| Compound | Theory | Slope of SFE versus solute concentration [mJ/m² per at.%] | Pure-metal stacking-fault energy [mJ/m²] | Change in crystal volume due to one solute atom [Å³] |
|---|---|---|---|---|
| K-doped Cu | r²SCAN | -4.89 | 51.1 | 16.7 |